Calculated properties

DFT-r2SCAN run on rhombohedral Sr3PtO6 [R-3] finished: lattice vibrational free energy at 50 K = 54 meV per atom, lattice vibrational free energy at 100 K = 51 meV per atom, lattice vibrational free energy at 200 K = 39 meV per atom, lattice vibrational free energy at 298 K = 19 meV per atom, lattice vibrational free energy at 600 K = -83 meV per atom, lattice vibrational free energy at 1000 K = -274 meV per atom